| Compound | Space group | measured | Functional | Remark | Formation energy per atom [eV per atom] |
|---|---|---|---|---|---|
| Sc6ZnSe2 | P-62m | - | PBEsol | - | -0.78 |
| La5RuSe4 | I4/m | - | r²SCAN | - | -1.85 |
| Ag2GeS3 | Cm | Ag2GeS3 (Cmc21): formation enthalpy -198 kJ/mol, or -0.342 eV/atom (298 K, EMF) | WC | doubtful: it includes the strain energy of another functional's geometry | -0.10 |
| BaCaP | P4/nmm | - | PBEsol | - | -0.84 |